germanium (100)-(2×1) surface passivated with one SH and one H per dimer, SH groups in a line on one side of the dimer row, reaction S-H* + AlMe3 → S-AlMe2* + CH4 (first ligand exchange), surface cell area 1.28 nm² by rev-vdW-DF2//r2SCAN+rVV10 (remark: not checked against measurements) -> adsorption energy prior to reaction, negative for binding -0.72 eV, E_rxn (separated products vs. separated reactants) -1.97 eV, overall reaction energy at the best site found, separated reactants to separated products -2.03 eV, ΔE_rxn from the separated reactants to the adsorbed products, prior to desorption -2.12 eV, desorption energy of the volatile product 0.15 eV
B/Al(110) (single adatom) by transition-state theory on PBEsol with r2SCAN+rVV10's prefactor (remark: the same calculation in r2SCAN+rVV10 missed its lab check on barriers) -> rate constant k_hop(25 °C) per path, second easiest direction 6.3e-06 s⁻¹, rate constant k_hop(100 °C) per path, second easiest direction 0.029 s⁻¹, rate constant k_hop(250 °C) per path, second easiest direction 450 s⁻¹, rate constant k_hop(400 °C) per path, second easiest direction 94000 s⁻¹
polar o-phase Hf₀.₅Zr₀.₅O₂ (Pca21, No. 29) with anion-site fractions of 3.12% N and 3.12% F, no applied stress, random alloy modelled by one Hf₁₆Zr₁₆O₆₀N₂F₂ SQS, single-domain, axis convention: 1 the longest axis, 3 parallel to P on the fluorite-referenced branch by r2SCAN (remark: not checked against measurements) -> d33 -1.0 pm/V, d31 -3.6 pm/V, d32 -2.2 pm/V, d15 -3.5 pm/V, d24 6.9 pm/V, effective thin-film piezoelectric constant d33,f, clamped in plane, along c -2.68 pm/V
Al₃InAs₄ (space group P-43m), Rh_{Al}, chemically ordered alloy, growth conditions giving the lowest formation energy, Δμ(Rh) = -1.3 eV, Δμ(Al) = -1.03 eV with respect to elemental Rh and Al by r2SCAN with HSE06 band edges + a polaron self-interaction correction (remark: not checked against measurements) -> charge-state +1 formation energy (EF at the VB maximum) 2.05 eV
gas-phase reaction of the precursor Rh(hfac)(CO) with the co-reactant CH₄, giving RhH(hfac)(CH₃)(CO) by oxidative addition, hfac: hexafluoroacetylacetonate by transition-state theory with Eckart tunneling on r2SCAN-D4//ωB97X-D3(BJ) (remark: the same calculation in ωB97M-V missed its lab check on rates; overstated, as the saddle lies below the reactants; may be far slower at low pressure) -> decadic logarithm of the reaction rate constant in cm³ per molecule per second at 100 °C in the high-pressure limit -9.2, decadic logarithm of the reaction rate constant in cm³ per molecule per second at 200 °C in the high-pressure limit -9.2, decadic logarithm of the reaction rate constant in cm³ per molecule per second at 300 °C in the high-pressure limit -9.3, decadic logarithm of the reaction rate constant in cm³ per molecule per second at 400 °C in the high-pressure limit -9.4
tetragonal BTO, Ce_{Ba} by G0W0 from r2SCAN + r2SCAN relaxation energies (remark: the perfect host is probably unstable at 0 K; less sure for a partly filled d or f shell; the host's gap is unsure; a doubtful quasiparticle; not converged with the cell's size; not checked against measurements) -> double donor level (2+/+) above Ev 1.53 eV
β-gallium(III) oxide (space group C2/m), nearest-neighbor Be_{Ga}–Zr_{Ga} pair, charge +1, spin 1/2, on the Ga site with 4 O at a mean 1.84 Å and the Ga site with 6 O at a mean 2.00 Å, about C1 symmetry, nucleus: Zr with 6 O at 2.02 to 2.16 Å, part of the defect, 4.69 Å from the atom with the most spin by PBEsol on HSE06 geometries (remark: the isotropic part is numerically unsure by about 3 MHz; the isotropic part lacks core polarization) -> isotropic hyperfine parameter a for zirconium-91 -0.10 MHz
protolytic elimination of HBr from TiBr₃Cl + HCl to form TiBr₂Cl₂ in the gas phase by ωB97M-V//ωB97X-D3(BJ) (remark: this method missed its lab check on transition metals' reaction enthalpies) -> ΔH of reaction at 298 K -1.2 kJ/mol, molar Gibbs energy change on reaction at 100 °C and a pressure of 1 bar -3.8 kJ/mol, molar Gibbs energy change on reaction at 200 °C and a pressure of 1 bar -4.7 kJ/mol, molar Gibbs energy change on reaction at 300 °C and a pressure of 1 bar -5.7 kJ/mol, molar Gibbs energy change on reaction at 400 °C and a pressure of 1 bar -6.7 kJ/mol
a-HfO₂ with OH coverage of 6.7 nm⁻², O atom (in C4H10O3P; bonded to H and P; donating an H bond to O) of reacted BuPO3H2 (split into C4H10O3P (on Hf) and H (on O)), at a coverage of 0.42/nm² by PBEsol ΔSCF on r2SCAN+rVV10 geometries (remark: not checked against measurements; one small patch, and a learned potential made the glass; other products may be lower) -> core-level O 1s binding-energy shift (relative to O bonded to H and P in gaseous BuPO3H2) -2.50 eV
Si(100)-(2×1), with one Cl on each dimer atom, etch step (*Si)2(*SiCl)CCl → the surface without it + CCl2(g) (CCl2 leaving, with its neighbour's Cl; C in place of the reacting Si atom), 1.18 nm² cell by rev-vdW-DF2//r2SCAN+rVV10 (remark: r2SCAN+rVV10 missed its lab check on barriers; a spin crossing wasn't calculated; for the first to leave a perfect terrace; other bonds change too; the products lie above the transition state; the saddle covers only part of the step) -> overall Ea (max. rise from any state to a later one, incl. desorption) 6.85 eV
amorphous In-Ga-Zn oxide (In:Ga:Zn = 2:1:1), In atom (neighbours O at 2.08, 2.10, 2.18, 2.25, 2.30 and 2.55 Å; nearest metal Ga at 3.11 Å; 2.35 Å from the defect) at an O vacancy with one H 2.4 Å away (charge 0; as H on metal; the missing O was bonded to 1 In and 2 Ga; the metals nearest to the vacant site are In at 1.8 Å, In at 2.4 Å, Ga at 2.6 Å, Zn at 3.0 Å and Ga at 3.5 Å) by r2SCAN (remark: not checked against measurements; a learned potential made the glass; this method's Ga and In couplings were 30 to 70% too small in two measured radicals; the isotropic part lacks core polarization; this form is never the stable one in HSE06) -> isotropic hyperfine interaction with the indium-115 nucleus 5.0 MHz, principal value of A(¹¹⁵In) with the smallest magnitude -2.8 MHz, ¹¹⁵In hyperfine coupling tensor principal component (intermediate in magnitude) -4.0 MHz, strongest principal hyperfine coupling to the indium-115 nucleus 21.8 MHz
amorphous indium gallium zinc oxide with an atomic ratio of In:Ga:Zn = 10:1:1, O atom (bonded to 3 In and 1 Zn; 3.49 Å from the defect) at an O vacancy (charge +2; the missing O was bonded to 4 In; nearest metals In at 2.3 Å, In at 2.5 Å, In at 2.5 Å, In at 3.1 Å and In at 3.6 Å) by LAK on r2SCAN geometries (remark: such values missed their lab check; a learned potential made the glass) -> NQCC C_Q for ¹⁷O -1.67 MHz
aluminum nitride (AlN), nearest-neighbor Ca_{Al}–Vac_{Al} pair, M_tot = 2 μ_B at q = -2, M_tot = 1 μ_B at q = -3, metastable state at q = -2 by HSE06 (remark: the pair isn't bound at some charges) -> total mass-weighted distortion ΔQ (-2/-3) 1.28 amu^½ Å, peak atomic displacement for the -2/-3 charge-state pair 0.11 Å
amorphous indium gallium zinc oxide with an atomic ratio of In:Ga:Zn = 1:2:1, O atom (bonded to 3 In and 1 Ga; 3.01 Å from the defect) at an O vacancy (charge 0; the missing O was bonded to 1 In, 1 Ga and 1 Zn; nearest metals Ga at 1.7 Å, In at 1.8 Å, Zn at 1.9 Å, Ga at 3.7 Å and In at 4.0 Å) by r2SCAN (remark: such values missed their lab check; a learned potential made the glass) -> NQCC C_Q for ¹⁷O -2.87 MHz, quadrupolar asymmetry parameter ηQ 0.17
PH3 adsorbed on α-quartz SiO2(10-10) with 7.6 vicinal silanols per nm², coverage 0.76 per nm², intact by r2SCAN+rVV10 -> Bader charge on the adsorbate (net, positive for electron loss) 0.07 e, shift in the local vacuum level above the surface upon adsorption -0.40 eV
amorphous In-Zn-O with In:Zn = 1:5, O atom (bonded to 2 In and 2 Zn at 1.91 to 2.20 Å), pristine structure from quench run 4 by LAK on r2SCAN geometries (remark: such values missed their lab check; a learned potential made the glass; the sign means little, as η is near 1) -> NQCC C_Q for ¹⁷O 1.11 MHz
gas-phase oxidative addition Mo(EtCp)2 + CH3CH2I → Mo(C2H5)(EtCp)2I by PW6B95-D3(BJ)//ωB97X-D3(BJ) (remark: the same calculation in ωB97M-V missed its lab check on activation energies; backside and radical paths weren't searched) -> activation enthalpy at 298 K relative to the separated reactants on the singlet surface 35.9 kJ/mol
amorphous indium gallium zinc oxide with an atomic ratio of In:Ga:Zn = 2:3:1, O atom (bonded to 3 In and 1 Ga at 2.00 to 2.37 Å), pristine structure from quench run 6 by LAK on r2SCAN geometries (remark: such values missed their lab check; a learned potential made the glass) -> NQCC C_Q for ¹⁷O 2.36 MHz
hexagonal La₂O₃ with a bare (0001) surface, Cl atom (bonded to 3 La of the surface) of reacted SiCl4 (split into Cl3Si (on La and O) and Cl (on La)), at a coverage of 0.83/nm² by r2SCAN+rVV10 (remark: other products may be lower) -> d_min(Cl_ads–La_surf) 2.95 Å, longest Cl–La bond length to the surface 3.46 Å, height along the surface normal, measured from the adsorbate-free slab's topmost heavy atom 1.6 Å
protolytic elimination of CH₄ from GaH₂(CH₃) + H₂ to form GaH₃ in the gas phase by transition-state theory with Eckart tunneling on PW6B95-D3(BJ)//ωB97X-D3(BJ) (remark: the same calculation in ωB97M-V missed its lab check on rates) -> decadic logarithm of the reaction rate constant in cm³ per molecule per second at 100 °C in the high-pressure limit -29.8, decadic logarithm of the reaction rate constant in cm³ per molecule per second at 200 °C in the high-pressure limit -26.3, decadic logarithm of the reaction rate constant in cm³ per molecule per second at 300 °C in the high-pressure limit -23.9, decadic logarithm of the reaction rate constant in cm³ per molecule per second at 400 °C in the high-pressure limit -22.1
a Si dangling bond (backed by three Si) near the interface of HfSiO4 on Si(001), 0.5 Å into the Si from interface 2, the lower (001) face of Si against HfSiO4, total charge 0, reaction: Si• + H2O → Si-OH + H by HISS + transition-state theory with a kT/h prefactor (remark: one path at one site in one model; the released atom ends up bonded, not free; an end point may not be fully relaxed; more than one step, with one saddle converged; not checked against measurements) -> decadic logarithm of the ZPVE-corrected rate constant of the reverse reaction in s⁻¹ at 125 °C -1.0, decadic logarithm of the ZPVE-corrected rate constant of the reverse reaction in s⁻¹ at 400 °C 4.9
θ-Al2O3 (space group C2/m), F on O's site next to Mg on Al's site, charge -1, spin 1/2, on the O site with 3 Al at a mean 1.83 Å and the Al site with 6 O at a mean 1.93 Å, about C1 symmetry, nucleus: Al with 3 O at 1.77 to 1.80 Å and 1 F at 1.89 Å, with the most spin by HSE06 (remark: this charge is never the stable one; the isotropic part lacks core polarization) -> smallest-magnitude principal value of the ²⁷Al hyperfine tensor 582 MHz, intermediate-magnitude principal value of the ²⁷Al hyperfine tensor 583 MHz, largest-magnitude principal value of the ²⁷Al hyperfine tensor 662 MHz
surface-hydroxylated m-ZrO₂(001) (7.5 OH_br/nm²), surface Zr atom (bonded to 7 O, and to N of the adsorbate; 1.4 Å below the adsorbate-free surface's top heavy atom) beside the adsorbed product of the step O-H* + Ta(NMe2)5 → O-Ta(NMe2)4* + HNMe2, at a coverage of 0.93/nm² by r2SCAN ΔSCF on r2SCAN+rVV10 geometries (remark: its lab check passed, but had no case like this; its calibration, in a metal, may not carry over; the product may have lower forms; less sure for a transition metal in a compound) -> BE(Zr 3d5/2) relative to E_vac of the surface prior to adsorption (single-line experimental calibration) 186.62 eV
zinc-blende GaAs (space group F-43m), Si on As's site next to Si on As's site, charge -1, spin 1/2, about C2v symmetry, nucleus: As with 4 Ga at 2.45 to 2.46 Å, 4.01 Å from the atom with the most spin, mean of 2 alike by DD-PBE0 on HSE06 geometries (remark: probably depends on the cell's size) -> arsenic-75 quadrupolar coupling constant CQ -23.8 MHz, site spin magnetisation (Voronoi-cell integration) 0.012 electrons
ZrSiO4 (space group I41/amd), interstitial Ag by DD-RSH-CAM (remark: a lower state may be missing; the carriers may be the host's own; a further charge may be stable; this method missed its lab check) -> maximum stable charge state 3 e, lowest stable net charge -1 e
a CuInP2S6-type monolayer of CuInP2Se6, at +4% biaxial strain, relaxed from a polar start, dipole pointing up by r2SCAN (remark: the same calculation in r2SCAN+rVV10 missed its lab check) -> out-of-plane displacement of the mobile cation from the layer midplane, positive upward 1.338 Å
monolayer MoS2, with one top S in 16 missing, reaction AlMe3 → AlMe2* + Me* (dissociative adsorption), surface cell area 1.40 nm² by HSE06-D3(BJ)//r2SCAN+rVV10 (remark: not checked against measurements) -> adsorption energy prior to reaction, negative for binding -0.89 eV, reaction energy for the lowest-energy site found, from separated reactants to product -0.22 eV
dissociation of adsorbed CH₂CCHCCH into adsorbed CH₂CCH and CHC on the Al-terminated NiAl(100) surface by rev-vdW-DF2 (remark: not checked against measurements) -> reaction energy E_rxn, non-interacting separate adsorbates -0.18 eV
a shorted capacitor of polar (Pca21) Hf0.5Zr0.5O2 (001) between Ta-ended TaN(111) electrodes, 8 cation planes thick, ordered alloy, rock-salt TaN strained to fit the film, abrupt single-domain model, polarization counted from cubic fluorite, with 1/2 O added and 1/2 H added for each outermost cation at its top interface, polarized toward the top interface by RPBE on r2SCAN+rVV10 geometries (remark: not checked against measurements; an electrode reconstructed; an electrode reconstructed in the reference capacitor; includes any change in the interface's reconstruction) -> energy change from the stoichiometric interface relative to O₂ and H₂ at 0 K, uncorrected -4.29 eV per OH added
amorphous Ga-Zn-O with Ga:Zn = 1:1, H atom (of a hydroxyl; nearest O at 0.966 and 2.74 Å; its O has Ga at 1.88 Å (which has 4 O), Zn at 2.00 Å (5 O)) at interstitial H (charge +1; as a hydroxyl; nearest metals Ga at 2.4 Å, Zn at 2.4 Å, Ga at 3.0 Å, Zn at 3.1 Å and Zn at 3.5 Å) by r2SCAN (remark: such values missed their lab check, which had only other elements; a learned potential made the glass) -> ²H QCC (C_Q) 0.305 MHz, quadrupolar asymmetry parameter ηQ 0.06
AlAs (space group F-43m) doped with Ge to 1.4×10²¹ cm⁻³ (6.25% substitution of Al), periodically doped with neutral impurities, r2SCAN cell parameters from before doping, excluding SOC by r2SCAN (remark: not checked against measurements; its carriers are neither clearly free nor bound) -> Ge contribution to the conduction band minimum 7.1 %, CBM exchange splitting ΔEex (minority − majority) 0.028 eV
IGZO (InGaZnO₄) (space group P2/m), nearest-neighbor N_{O}–Sn_{Ga} pair, ordered cations, at the O site with nearest neighbours 2 Ga + 2 Zn (d_avg = 2.03 Å), spin moment 1 μB in the +3 charge state and 0 μB in the +2 charge state by r2SCAN (remark: one charge is never the lowest (negative U); the pair isn't bound at some charges; one charge would lose its carrier to a band; such values missed their lab check) -> effective mode energy in charge state +3, one-dimensional +3/+2 configuration coordinate 28 meV, reorganisation energy λ for q = +2, starting at the q = +3 equilibrium geometry 1.19 eV, Huang-Rhys parameter for charge state +2, from the relaxed geometry of charge state +3 33, effective mode energy in charge state +2, one-dimensional +3/+2 configuration coordinate 32 meV, free-to-bound emission linewidth at 0 K (electron capture in charge state +3) 0.52 eV